DFT results

According to r2SCAN+U and HSE06, BaFe2(P2O7)2 (P-1) has a frequency ω of the strongest infrared-active mode of 1053 cm⁻¹, an IIR of the strongest band of 2395 km/mol, a total integrated IR intensity of 18852 km/mol and a highest infrared-active longitudinal optical mode frequency of 1275 cm⁻¹. According to r2SCAN+rVV10 and r2SCAN, SiSeS (Cmmm) has a frequency ω of the strongest infrared-active mode of 357 cm⁻¹, an IIR of the strongest band of 450 km/mol, a total integrated IR intensity of 806 km/mol and a highest infrared-active longitudinal optical mode frequency of 606 cm⁻¹. According to r2SCAN+rVV10 and r2SCAN, RbCu2I3 (Cmcm) has a frequency ω of the strongest infrared-active mode of 143 cm⁻¹, an IIR of the strongest band of 49.4 km/mol, a total integrated IR intensity of 217 km/mol and a highest infrared-active longitudinal optical mode frequency of 182 cm⁻¹. According to DFT (r2SCAN), Rb3NaBe2F8 (P-3m1) has a frequency ω of the strongest infrared-active mode of 762 cm⁻¹, an IIR of the strongest band of 1760 km/mol, a total integrated IR intensity of 3604 km/mol and a highest infrared-active longitudinal optical mode frequency of 952 cm⁻¹. At the DFT (r2SCAN) level, CuMg2GaS4 (I-42m) shows a frequency ω of the strongest infrared-active mode of 355 cm⁻¹, an IIR of the strongest band of 840 km/mol, a total integrated IR intensity of 2510 km/mol and a highest infrared-active longitudinal optical mode frequency of 424 cm⁻¹. According to r2SCAN+rVV10 and r2SCAN, CH2HgN5 (P21/c) has a frequency ω of the strongest infrared-active mode of 3312 cm⁻¹, an IIR of the strongest band of 1096 km/mol, a total integrated IR intensity of 3998 km/mol and a highest infrared-active longitudinal optical mode frequency of 3513 cm⁻¹. According to r2SCAN+rVV10 and r2SCAN, MgCd2Te3 (Cc) has a frequency ω of the strongest infrared-active mode of 248 cm⁻¹, an IIR of the strongest band of 187 km/mol, a total integrated IR intensity of 995 km/mol and a highest infrared-active longitudinal optical mode frequency of 266 cm⁻¹. According to DFT (r2SCAN), Sr2CaBN3 (P4/mmm) has a frequency ω of the strongest infrared-active mode of 1712 cm⁻¹, an IIR of the strongest band of 1999 km/mol, a total integrated IR intensity of 6527 km/mol and a highest infrared-active longitudinal optical mode frequency of 1753 cm⁻¹. According to DFT (r2SCAN), Rb2Zr(IO3)6 (R-3) has a frequency ω of the strongest infrared-active mode of 662 cm⁻¹, an IIR of the strongest band of 9051 km/mol, a total integrated IR intensity of 21181 km/mol and a highest infrared-active longitudinal optical mode frequency of 833 cm⁻¹. According to DFT (r2SCAN), Ca3AlN3 (P21/c) has a frequency ω of the strongest infrared-active mode of 614 cm⁻¹, an IIR of the strongest band of 845 km/mol, a total integrated IR intensity of 7046 km/mol and a highest infrared-active longitudinal optical mode frequency of 742 cm⁻¹. According to r2SCAN+rVV10 and r2SCAN, As2P (C2/m) has a frequency ω of the strongest infrared-active mode of 314 cm⁻¹, an IIR of the strongest band of 11.1 km/mol, a total integrated IR intensity of 16.8 km/mol and a highest infrared-active longitudinal optical mode frequency of 387 cm⁻¹. At the DFT (r2SCAN) level, TiFeRuGe (F-43m) shows a frequency ω of the strongest infrared-active mode of 267 cm⁻¹, an IIR of the strongest band of 3041 km/mol, a total integrated IR intensity of 4992 km/mol and a highest infrared-active longitudinal optical mode frequency of 350 cm⁻¹. At the r2SCAN+U and HSE06 level, ZnNiO2 (R-3m) shows a frequency ω of the strongest infrared-active mode of 330 cm⁻¹, an IIR of the strongest band of 1495 km/mol, a total integrated IR intensity of 2425 km/mol and a highest infrared-active longitudinal optical mode frequency of 578 cm⁻¹. At the r2SCAN+U and HSE06 level, Bi6CoO8(SO4)2 (C2) shows a frequency ω of the strongest infrared-active mode of 1061 cm⁻¹, an IIR of the strongest band of 2812 km/mol, a total integrated IR intensity of 21426 km/mol and a highest infrared-active longitudinal optical mode frequency of 1199 cm⁻¹. According to DFT (r2SCAN), CdZn3Se4 (P-43m) has a frequency ω of the strongest infrared-active mode of 194 cm⁻¹, an IIR of the strongest band of 936 km/mol, a total integrated IR intensity of 1379 km/mol and a highest infrared-active longitudinal optical mode frequency of 237 cm⁻¹. According to r2SCAN+rVV10 and r2SCAN, Pd(AsF6)2 (P-1) has a frequency ω of the strongest infrared-active mode of 317 cm⁻¹, an IIR of the strongest band of 617 km/mol, a total integrated IR intensity of 3303 km/mol and a highest infrared-active longitudinal optical mode frequency of 783 cm⁻¹.